Sn2S3Se (Imm2, No. 44), As dopant on a Se site, 1 in every 4 substituted by r²SCAN (remark: doubtful) → net spin moment of the cell 0.331 μB, largest spin moment on one atom 0.091 μB